Within HSE06 + SOC, electrons in vacancy-ordered double perovskite HfCs2I6 is found to have a maximum PF/τ at room temperature of 20 ×10¹⁰ W/(m K² s), a maximum PF/τ at 600 K of 27 ×10¹⁰ W/(m K² s) and a maximum PF/τ at 900 K of 28 ×10¹⁰ W/(m K² s).
Holes in monoclinic WO5Se (space group Cc, monoclinic) was studied in r²SCAN + SOC, where its maximum PF/τ at room temperature equals 13 ×10¹⁰ W/(m K² s), its maximum PF/τ at 600 K equals 20 ×10¹⁰ W/(m K² s) and its maximum PF/τ at 900 K equals 23 ×10¹⁰ W/(m K² s).
Within r²SCAN + SOC, electrons in rhombohedral BaZnSe2O8 (space group R-3, rhombohedral) is found to have a maximum PF/τ at room temperature of 2.9 ×10¹⁰ W/(m K² s), a maximum PF/τ at 600 K of 7.9 ×10¹⁰ W/(m K² s) and a maximum PF/τ at 900 K of 14 ×10¹⁰ W/(m K² s).
Within r²SCAN + SOC, holes in zircon-type VLuO4 (space group I4_1/amd, tetragonal) (remark: The holes are so heavy that they may hop rather than move in bands, which the calculation assumes) is found to have a maximum PF/τ at room temperature of 15 ×10¹⁰ W/(m K² s), a maximum PF/τ at 600 K of 24 ×10¹⁰ W/(m K² s) and a maximum PF/τ at 900 K of 24 ×10¹⁰ W/(m K² s).
Within r²SCAN + SOC, electrons in orthorhombic RhGaMgO4 (space group Imma, orthorhombic) (remark: The undoped crystal's own electrons and holes change the coefficient by 10 μV/K or more up to 10¹⁸ per cm³ at 900 K, and the second set's often at heavier doping and lower temperature too. Those values hang on the gap, and on giving electrons and holes the same relaxation time. r2SCAN usually makes a gap too narrow. HSE06 gives these bands a gap of 2.60 eV) is found to have a maximum PF/τ at room temperature of 11 ×10¹⁰ W/(m K² s), a maximum PF/τ at 600 K of 33 ×10¹⁰ W/(m K² s) and a maximum PF/τ at 900 K of 57 ×10¹⁰ W/(m K² s).
Electrons in monoclinic AsTeSe3 (space group P2_1/m, monoclinic) was studied in r²SCAN + SOC (remark: The undoped crystal's own electrons and holes change the coefficient by 10 μV/K or more up to 10²¹ per cm³ at 300 K, up to 10²¹ at 600 K and up to 10²¹ at 900 K, and the second set's often at heavier doping and lower temperature too. Those values, of which some even have their sign reversed, hang on the overlap, and on giving electrons and holes the same relaxation time. r2SCAN can close a real gap. HSE06 gives these bands no gap), where its maximum PF/τ at room temperature equals 0.0027 ×10¹⁰ W/(m K² s).
Within r²SCAN + SOC, holes in zinc-blende InAs (space group F-43m, cubic) (remark: The undoped crystal's own electrons and holes change the coefficient by 10 μV/K or more up to 10¹⁹ per cm³ at 300 K, up to 10¹⁹ at 600 K and up to 10²⁰ at 900 K, and the second set's often at heavier doping and lower temperature too. Those values, of which some even have their sign reversed, hang on the gap, and on giving electrons and holes the same relaxation time. r2SCAN usually makes a gap too narrow. HSE06 gives these bands a gap of 0.32 eV) is found to have a maximum power factor divided by relaxation time at room temperature with a Seebeck coefficient magnitude of at least 100 μV/K of 5.5 ×10¹⁰ W/(m K² s) and a maximum power factor divided by relaxation time at 600 K with a Seebeck coefficient magnitude of at least 100 μV/K of 27 ×10¹⁰ W/(m K² s).
Within r²SCAN + SOC, holes in Sr2Ca2Bi2Se (space group I4/mmm) (remark: The undoped crystal's own electrons and holes change the coefficient by 10 μV/K or more up to 10¹⁸ per cm³ at 900 K, and the second set's often at heavier doping and lower temperature too. Those values hang on the gap, and on giving electrons and holes the same relaxation time. r2SCAN usually makes a gap too narrow. HSE06 gives these bands a gap of 0.48 eV) is found to have a maximum power factor divided by relaxation time at room temperature with a Seebeck coefficient magnitude of at least 100 μV/K of 2.4 ×10¹⁰ W/(m K² s).
Within HSE06 + SOC, holes in monoclinic Ga3AsTe2Se (space group Cm, monoclinic) is found to have a maximum PF/τ at room temperature of 4.7 ×10¹⁰ W/(m K² s), a maximum PF/τ at 600 K of 15 ×10¹⁰ W/(m K² s) and a maximum PF/τ at 900 K of 27 ×10¹⁰ W/(m K² s).
Within HSE06 + SOC, holes in tetragonal SnBe2GeP4 (space group I-4, tetragonal) is found to have a maximum PF/τ at room temperature of 11 ×10¹⁰ W/(m K² s), a maximum PF/τ at 600 K of 36 ×10¹⁰ W/(m K² s) and a maximum PF/τ at 900 K of 70 ×10¹⁰ W/(m K² s).
Within r²SCAN + SOC, holes in orthorhombic WO3 (space group Pnma, orthorhombic) (remark: The undoped crystal's own electrons and holes change the coefficient by 10 μV/K or more up to 10¹⁹ per cm³ at 900 K, and the second set's often at heavier doping and lower temperature too. Those values hang on the gap, and on giving electrons and holes the same relaxation time. r2SCAN usually makes a gap too narrow. HSE06 gives these bands a gap of 1.95 eV) is found to have a maximum PF/τ at room temperature of 32 ×10¹⁰ W/(m K² s), a maximum PF/τ at 600 K of 62 ×10¹⁰ W/(m K² s) and a maximum PF/τ at 900 K of 79 ×10¹⁰ W/(m K² s).
Within r²SCAN + SOC, holes in hexagonal SnNaP (space group P6_3mc, hexagonal) (remark: The undoped crystal's own electrons and holes change the coefficient by 10 μV/K or more up to 10¹⁹ per cm³ at 900 K, and the second set's often at heavier doping and lower temperature too. Those values hang on the gap, and on giving electrons and holes the same relaxation time. r2SCAN usually makes a gap too narrow. HSE06 gives these bands a gap of 1.04 eV) is found to have a maximum PF/τ at room temperature of 17 ×10¹⁰ W/(m K² s), a maximum PF/τ at 600 K of 33 ×10¹⁰ W/(m K² s) and a maximum PF/τ at 900 K of 50 ×10¹⁰ W/(m K² s).